Calculated properties

* SnZn₂Zr₂ (P4/mbm, No. 127): r2SCAN density 7.53 g/cm³, energy above competing phases 95 meV/atom, cohesive energy 3.91 eV/atom, states at Fermi level 0.62 per eV per atom